| compound | space group | case | functional | remark | result |
|---|---|---|---|---|---|
| the reaction CH3C(CH)NCCH3* → CH3C(CH)N* + CH3C* on Si-terminated CoSi2(111) | - | - | harmonic transition-state theory on optB88-vdW//rev-vdW-DF2 | the same calculation in rev-vdW-DF2 missed its lab check on barriers | log10(kf/s⁻¹) at 200 °C 4.6; log10(kf/s⁻¹) at 300 °C 6.2; log10(kf/s⁻¹) at 400 °C 7.3; 300 °C reverse rate constant per site at unit coverages, log10(k/s⁻¹) 6.8 |
| substitutional Ti at a top-layer Al site of the Al-terminated Al3Ti(110) surface | - | - | BEEF-vdW on rescaled rev-vdW-DF2 geometries | the same calculation in rev-vdW-DF2 missed its lab check on pure metals | E_sub (Ti replacing Al, solid Ti and Al as references) 1.08 eV; segregation energy E_seg with respect to the same type of site at a depth of 5.4 Å (negative if this site is favoured) 0.29 eV |
| dissociative electron ionisation of an isolated MoO2Cl(NH2) molecule into MoOCl(NH2)⁺, atomic oxygen and 2 outgoing electrons | - | - | CCSD(T)//ωB97X-D3(BJ) | not checked against measurements; some of this molecule's thresholds have a large triples correction | thermochemical threshold at 0 K 14.54 eV |
| [MoCl(OH)3(H2O)2]⁰(aq) | - | distorted octahedral, triplet | ωB97M-V/SMD//B3LYP-D4 with no outer waters | - | Wiberg index for the molybdenum–chlorine bond 0.62; WBI_min(Mo–OH) 0.75; highest WBI among the Mo–OH bonds 0.87; minimum Mo–water Wiberg bond order 0.22; max Wiberg BO for Mo–aqua bonds 0.28 |
| gas-phase ion-pair dissociation e⁻ + BCl3(AsH3) → BCl2(AsH3)⁺ + Cl⁻ + e⁻ | - | - | PBE0-D3(BJ)//ωB97X-D3(BJ) | not checked against measurements | thermochemical threshold at 0 K 7.07 eV |
| K–Os pair (neutral atoms, isolated) | - | lowest electronic state found, classical scattering by the repulsive part of the potential, by centre-of-mass energy | scalar-relativistic r2SCAN | not checked against measurements | momentum-transfer cross section at 100 eV 4.18 Å²; momentum-transfer cross section at 300 eV 2.64 Å²; momentum-transfer cross section at 1000 eV 1.46 Å²; momentum-transfer cross section at 3000 eV 0.762 Å² |
| the gas-phase dissociative electron attachment e⁻ + SiMe3F → SiMe3⁻ + F | - | - | PBE0-D3(BJ)//ωB97X-D3(BJ) | not checked against measurements | thermochemical threshold at 0 K 5.89 eV |
| α-quartz SiO2(0001) at a coverage of 9.7 F nm⁻² | - | etch step (*O)2SiF2 + H2O(g) → (*O)SiF2(OH) + *OH (H2O breaking the Si-O back bond), 1.44 nm² cell | r2SCAN+rVV10 | charges from the smooth valence density | total Bader charge of the gas-derived atoms at the transition state -0.04 e; total Bader charge Q of the gas-derived atoms in the adsorbed-product structure -0.08 e |
| amorphous indium zinc oxide with an atomic In:Zn ratio of 1:2 | - | O atom (bonded to 1 In and 3 Zn; 3.10 Å from the defect) at an O vacancy (charge 0; the missing O was bonded to 1 In and 3 Zn; nearest metals In at 1.9 Å, Zn at 2.0 Å, Zn at 2.5 Å, Zn at 2.6 Å and Zn at 3.3 Å) | DFT (r2SCAN) | not checked against measurements; a learned potential made the glass; the structure isn't a minimum in HSE06; includes a lasting rearrangement of the glass; with the core hole its sign may differ | initial-state O 1s core-level binding energy shift relative to the O average in the defect-free film -0.24 eV; initial-state chemical shift of the O 1s XPS binding energy from the same atom's defect-free value -0.08 eV |
| amorphous phase of Si4O5N2 | - | one He atom, at one cell's bottleneck, in a ring of 6 Si, 3 N and 3 O atoms, centred 2.04 Å from the nearest atom of the undisturbed glass, closest contact He to O 2.27 Å, at the transition state | r2SCAN+rVV10 | a learned potential made the glass | He Bader charge -0.02 e; largest shift in position of a host atom 0.26 Å; strain energy of the glass network 0.10 eV |
| a free-standing (101) film of 8 cation layers cut from polar orthorhombic (Pca21) HfO2 | - | polar axis c, with 4 H2O taken up on each face and 1 × (H⁺ taken off on the positive face and H⁺ added on the negative face) per 36 Å² cell | r2SCAN+rVV10 | not checked against measurements | mean metal–OH distance for OH bonded to 3 metal atoms at the positive polar face 2.25 Å; mean Bader charge of μ_3-OH on the face at the positive end of the polarization -0.68 e; mean Bader charge of H2O bound to no cations (at the polarization's positive face) 0.01 e |
| fragmentation of a free NO molecule into atomic nitrogen and the O⁻ anion upon electron capture | - | - | PBE0-D3(BJ)//ωB97X-D3(BJ) | not checked against measurements | thermochemical threshold at 0 K 5.15 eV |
| gaseous Se(SiH3) | - | name: (silyl)selenium | ωB97X-D3(BJ) | - | energy of zero-point vibrations 0.679 eV; lowest vibrational frequency in the harmonic approximation 402 1/cm; highest ν_harm 2263 1/cm |
| slab model of the monoclinic ZrO2 (-111) surface (P21/c, free-standing, 4 cation layers) | - | bare | one-shot HSE06 on r2SCAN+rVV10 orbitals and geometries | this method missed its lab check; the k-mesh can miss a band edge | ionisation energy I from bulk Ev (mean of top and bottom faces) 7.89 eV |
| Si | - | In at a substitutional site paired with Sn at a substitutional site (InSi–SnSi), charge 0, spin 1/2, about C3v symmetry, nucleus: In with 3 Si at 2.51 Å and 1 Sn at 2.80 Å, part of the defect, 2.8 Å from the atom with the most spin | hybrid DFT (HSE06) | the isotropic part lacks core polarization | smallest-magnitude principal component of the indium-115 hyperfine interaction 98.7 MHz; A(¹¹⁵In) principal value (second largest in magnitude) -148 MHz; ¹¹⁵In HFC tensor principal value of greatest magnitude -148 MHz |
| Si3N4 on the polar faces of GaN | - | Si atom (bonded to 4 N at 1.71 to 1.77 Å; 5.1 Å into the amorphous Si3N4 from the interface at the N face (000-1) of GaN) in a stack | r2SCAN ΔSCF on HSE06 geometries | atoms' shifts narrowly missed their lab check; one small model of the interface; the frozen core made Si's shifts 12% too large in test molecules | ΔBE(Si 2p) vs. the amorphous Si3N4 interior mean 0.01 eV |
| interstitial O in a-InGaZnO4 cooled at a rate of 270 K ps⁻¹ | - | at a site where it rests at charge 0 as a peroxide ion, with O bonded to Ga at 2.05 Å, and O bonded to Zn at 1.98 Å, In at 2.28 Å, In at 2.29 Å | HSE06 (relaxed in HSE06) | a learned potential made the glass; not checked against measurements, and a related check on crystals missed; one site in one model; includes a lasting rearrangement of the glass; a lower form of another sort isn't counted | effective two-electron correlation energy (U_eff) -0.60 eV |
| As in place of one Mo atom 2.4 Å below the Si-terminated hexagonal MoSi2(10-11) surface | - | - | rev-vdW-DF2 | metastable, as a structure with a displaced host atom lies over 1 eV lower | height of As relative to the top atomic plane of the clean surface -1.85 Å; off-center displacement of As 0.73 Å; As–Si nearest-neighbour distance 2.40 Å; As–Mo nearest-neighbour distance 2.74 Å; As Bader charge -0.52 e; max. host atom displacement 0.50 Å |
| cubic In2O3 | - | migration of the F interstitial, path: the lowest for long-range travel, charge -1 | DFT (PBEsol) | not checked against measurements | activation barrier for hopping 1.63 eV; migration volume ΔVm = ∂Em/∂P 1.5 Å^3; dE_m/dε for in-plane biaxial strain, (001) plane (ε > 0 in tension, min. over orientations) -55 meV/%; strain derivative of the migration barrier for biaxial strain in the (001) plane (tensile positive), maximum over orientations 48 meV/%; lower limit over orientations of the slope of hopping barrier versus tensile strain, uniaxial loading along [110] -53 meV/%; upper limit over orientations of the slope of hopping barrier versus tensile strain, uniaxial loading along [110] 29 meV/% |
| extra Ir atom in fluorosilicate glass (SiOF) with 7% F | - | mean over cells' lowest sites | HSE06 on r2SCAN geometries | not checked against measurements; the glass is a bond-switching model | trap level Et − Ev (2+/+) 2.23 eV; trap level Et − Ev (+/0) 3.39 eV; trap level Et − Ev (0/−) 5.24 eV |
| atomic Ni adsorbed on Al/Ni-terminated NiAl(110) | - | - | rev-vdW-DF2 | - | shortest Ni-Ni bond length at the adsorbate/surface interface 2.30 Å; minimum adsorbate–surface Ni–Al distance 2.43 Å |
| W(110) (clean surface) | - | full inhibitor layer of 3-hexyne (bound by hexyne → C6H9* + ½ H2), 1.48 nm² cell, 3.4 molecules per nm² | optB88-vdW//r2SCAN+rVV10 | r2SCAN+rVV10 missed its lab check on layers' densities and losses | mean ΔE_rxn per molecule -3.32 eV; reaction energy for reinstating the most weakly bound molecule in the layer -2.53 eV |
| Si-O bond breaking by HCl(aq) in SiO2 modeled as a Si(OH)3-OSiH3 cluster | - | 3 further explicit waters, etchant at 1 mol/L, its parts already together, associative path | r2SCAN-D4/SMD//B3LYP-D4 | this method missed its lab check; a structure keeps a stray imaginary mode | Gibbs free energy of the intermediate (adduct) relative to the separated reactants at 25 °C 79.8 kJ mol⁻¹ |
| SiH2* → SiH* + H* on the Si-terminated C54-TiSi2(111) surface | - | - | r2SCAN+rVV10//rev-vdW-DF2 | not checked against measurements | reaction energy with each species adsorbed separately -0.04 eV |
| aqueous-phase Ga–O bond scission by OH⁻ in the gallium silicate model cluster [Ga(OH)3-OSi(OH)3]⁻ | - | 3 further explicit waters, etchant at 1 mol/L, hydrolysis | r2SCAN-D4/SMD//B3LYP-D4 | this method missed its lab check; continuum solvation is poor at so high a charge; includes the metal's uptake of water; the metal may hold too few waters; forms with a further bridge, which can be much lower, were left out | G_rel of the reactant complex (RC) at 25 °C, with the infinitely separated reactants set to zero -11.3 kJ mol⁻¹; ΔG(separated reactants → TS) at 25 °C for Ga–O rupture 25.0 kJ mol⁻¹; Gibbs free energy change from the separated reactants to the product complex at 25 °C 2.7 kJ mol⁻¹ |
| adsorbed CH3CHCHCH2 on Ru(10-15) | - | - | r2SCAN+rVV10//rev-vdW-DF2 | the same calculation in rev-vdW-DF2 missed its lab check | E_f (vs. CH4(g), H2(g)) 1.70 eV |
| hydrogenated amorphous silicon carbide (SiC:H) with 42% H (modelled as Si40C44H60) | - | reaction Si-H + H2O → Si-OH + H2 of one molecule with one Si-H bond, at one 1.48 Å bond picked as typical, with the attacked Si bonded to H at 1.48, C at 1.85, C at 1.87 and C at 1.89 Å, and the leaving H to 1 Si, at the transition state | r2SCAN+rVV10 | the glass is a bond-switching model | Bader charge on the attacked Si atom 2.83 e; net Bader charge on the departing H -0.64 e; AIM charge on the oxygen atom from the reactant molecule -1.35 e; q_Bader(transferred H) 0.56 e |
| V2N | P-31m, trigonal | Co in solid solution, rich limits set by the pure elements or spontaneous vacancies, ignoring other compounds | PBEsol on r2SCAN geometries | the same calculation in r2SCAN missed its lab check; this route is in doubt | equilibrium activation energy for diffusion by the V vacancy mechanism, relative to its most stable site (V-rich limit) 5.26 eV; activation energy for V-vacancy-mediated diffusion at equilibrium under N-rich conditions, referenced to the most stable site 3.58 eV |
| Ca–Ta pair (neutral atoms, isolated) | - | lowest electronic state found, head-on collision, by centre-of-mass energy | scalar-relativistic PBE0 | not checked against measurements; lacks spin-orbit coupling, which matters here | minimum internuclear distance at a collision energy of 1 eV 2.093 Å; minimum internuclear distance at a collision energy of 3 eV 1.884 Å; minimum internuclear distance at a collision energy of 10 eV 1.616 Å; minimum internuclear distance at a collision energy of 30 eV 1.363 Å; minimum internuclear distance at a collision energy of 100 eV 1.078 Å |
| the gas-phase dissociative ionization e⁻ + MoF3(NH2) → MoF2(NH2) + F⁺ + 2 e⁻ | - | - | B2GP-PLYP-D3(BJ)//ωB97X-D3(BJ) | not checked against measurements | thermochemical threshold at 0 K 21.94 eV |
| electron-attachment-induced cleavage of vapor-phase RhO(OH)2 into neutral Rh(OH)2 and the atomic oxygen anion | - | - | r2SCAN-D4//ωB97X-D3(BJ) | not checked against measurements | thermochemical threshold at 0 K 3.06 eV |
| clean TiN(100) surface | - | reaction MoOCl4 → MoOCl3* + Cl* at a full inhibitor layer of acetylacetone (enol) (bound by Hacac → C5H7O2* + ½ H2; 3.4 per nm²), 1.78 nm² cell | r2SCAN+rVV10 | not checked against measurements; its electronic state is in doubt | ETS − E(separated reactants) -1.13 eV; transition-state energy difference between the inhibited and uninhibited surfaces (inhibited − uninhibited, each at its best site) 4.32 eV |